Computed values

Q: What does GGA-PBEsol give for Ir2Rh4Al3Ge3 (Pmmm)?
A: The V/N is 13.7 Å^3/atom.

Q: What does r²SCAN give for lanthanum bismuth sulfide (LaBiS) (P4/nmm, #129) ((001)-plane biaxial strain: -0.8%)?
A: The strain energy per atom is 2.203 meV/atom and the mean biaxial stress (tension positive) is -1.499 GPa.